DFT results

Formula & Space group & System & Theory & Remark & Result \\
\hline
clean Cu$_2$O(111) & - & B atom (in B2H6; bonded to 3 H, and to O of the surface) of reacted B2H6 (rearranged), adsorbate coverage of 0.81 per nm² & HSE06 ΔSCF on r²SCAN+rVV10 geometries & its lab check passed, but had no case like this; another termination may be more stable; the surface is metastable, as it has a lower form; includes a rearrangement of the slab; other products may be lower; less sure, as electrons probably drifted into a level that the hole pulls down & E$_B$(B 1s) (adsorbate-free surface E$_{vac}$ = 0, calibrated to one experimental line) 195.02 eV \\
H-decorated V_Ga near the Si$_3$N$_4$/polar-face Al$_{0.25}$Ga$_{0.75}$N interface & - & Al$_{0.25}$Ga$_{0.75}$N side of interface 1 with Si$_3$N$_4$ (Al$_{0.25}$Ga$_{0.75}$N(0001), metal polarity), distance 3.2 Å & TASK & one site in one model; the same calculation in HSE06 missed its lab check & Fermi level position above the Al$_{0.25}$Ga$_{0.75}$N VBM where the stable charge state changes between 0 and -1 0.94 eV; Fermi level position above the Al$_{0.25}$Ga$_{0.75}$N VBM where the stable charge state changes between -1 and -2 1.42 eV \\
amorphous phase of Si$_4$O$_5$N$_2$ & - & reaction Si-N + HBr → Si-Br + H-N of one molecule with one Si-N bond, attack at Si bearing 3 O and 1 N, one 1.73 Å bond chosen as representative, leaving N attached to 3 Si with its other bonds 111° and 117° from it & rev-vdW-DF2 on r²SCAN+rVV10 geometries & barely checked against measurements; a learned potential made the glass; probably about 0.2 eV too low, to judge by coupled cluster on molecules; the highest of 2 saddles; the attacked bond doesn't fully break & saddle-point energy (isolated molecule + pristine glass taken as zero) 1.98 eV; E$_{TS}$ − E(lowest state of the molecule beside the bond) 2.36 eV \\
amorphous mixed oxide of indium, gallium and zinc in the atomic proportions 5:1:6 & - & Zn atom (neighbours O at 1.94, 1.99 and 2.14 Å; H at 1.58 Å; nearest metal Zn at 2.77 Å; 1.58 Å from the defect) at an O vacancy with one H 3.7 Å away (charge -1; as H on metal; the missing O was bonded to 2 In and 2 Zn; the metals nearest to the vacant site are Zn at 1.8 Å, In at 2.0 Å, Zn at 2.3 Å, In at 2.7 Å and In at 3.4 Å) & LAK ΔSCF on r²SCAN geometries & not checked against measurements; a learned potential made the glass; it may ionize in a larger cell; metals trap two of the electrons, and in HSE06 such forms are almost never as stable as charge +1; without the cell's charged background, about 0.2 eV higher per unit of positive charge & ΔBE(Zn 2p) relative to the Zn mean in the defect-free film 0.06 eV \\
a Ge dangling bond (backed by two Ge and one O) near the interface of GeO2 on Ge(001) & - & 0.9 Å into the Ge from interface 1, total charge 0, reaction: Ge-F + H2O → Ge-OH + HF & r²SCAN+rVV10 + transition-state theory with a kT/h prefactor & one path at one site in one model; not checked against measurements & log10 of the ZPE-corrected forward rate constant in s⁻¹ at 125 °C 3.8; log10 of the ZPE-corrected forward rate constant in s⁻¹ at 400 °C 7.8; log10 of the reverse-reaction rate per second with zero-point vibrational energy correction, 125 °C 4.4; log10 of the reverse-reaction rate per second with zero-point vibrational energy correction, 400 °C 8.1 \\
bare W(110) substrate & - & ordered monolayer of the phosphonic acid C6H2F5O3P (R-PO(OH)2 → RPO3H* + ½ H2, R = pentafluorophenyl), molecules packed at 2.83 per nm², 1 to a cell & rev-vdW-DF2 & this kind of calculation missed its lab check; such tilts were far too large & tilt angle of the tails relative to the surface normal 4 deg \\
O$_3$ on NH$_2$-functionalized α-cristobalite SiO$_2$(101) (4.9 NH$_2$ per nm²) & - & intact molecule, surface coverage 0.61 nm^-2 & r²SCAN+rVV10 & the surface is metastable, as it has a lower form; at best metastable, as a reacted form is lower in r2SCAN+rVV10 & surface preparation energy (distortion to the adsorption geometry) 0.07 eV; distortion energy of the adsorbate, E$_{dist}$,ads 0.02 eV; adsorbate-surface interaction energy E$_{int}$ at the adsorbed geometry -0.47 eV; adsorption energy contribution from nonlocal vdW correlation -0.13 eV; zero-point energy change upon adsorption (ΔZPE) 0.03 eV; highest harmonic wavenumber of the adsorbate 1176 1/cm \\
rutile germanium dioxide & P4$_2$/mnm, tetragonal & Cr$_{Ge}$, charge +1, spin 1/2, about D2h symmetry, nucleus: Ge with 6 O at 1.86 to 1.90 Å, 2.89 Å from the atom with the most spin, mean of 2 alike & PBEsol on HSE06 geometries & the isotropic part lacks core polarization & isotropic hyperfine coupling A$_{iso}$ of the ⁷³Ge nucleus -34.7 MHz; anisotropic ⁷³Ge hyperfine coupling constant b (A∥ = a + 2b) -0.87 MHz \\
molybdenum phosphide (MoP) & P$\bar{6}$m2, hexagonal & Ir$_{P}$, chemical-potential range limited by precipitation of the pure elements or by vacancies forming spontaneously, without other compounds as competing phases & PBEsol on r²SCAN geometries & not checked against measurements & dissolution energy of Ir from bulk Ir (Mo-rich) 2.64 eV; dissolution energy of Ir from bulk Ir (P-rich) 4.16 eV \\
antiferrodistortive strontium titanate & - & V$_{Sr}$-H$_{i}$, charge -1, Cs symmetry, local vibrational mode: the 2nd highest of 2, a bend or wag of H across its bond to O & r2SCAN & the perfect host has unstable modes in r2SCAN & harmonic isotopic shift on replacing ¹⁶O with ¹⁸O at a site 0.97 Å from the defect's H -3.7 1/cm \\
hydroxylated monoclinic HfO2(001), with 7.6 bridging OH per nm², then modified (added HF: 0.9 per nm²) & - & recoil ejection of HfF from the surface, HfF launched outward along the surface normal with 18.02 eV, all its atoms at one velocity, 6 Hf-O surface bonds, Hf 1.90 Å below the highest atom, 1.06 nm² cell at 0 K, single run, the outgoing fragment being the kicked atoms with any ligands still hanging on, minus any that broke away & r²SCAN molecular dynamics & may be off, as the trajectory didn't conserve energy well & restoring force acting on the outgoing fragment, t = 276.21 fs 0.66 eV/Å \\
ordered ZnSe$_{0.25}$S$_{0.75}$ & P$\bar{4}$3m, cubic & Cu$_{i}$, ordered alloy & DD-RSH-CAM & a lower state may be missing; this method missed its lab check & lowest stable charge state 0.00 e \\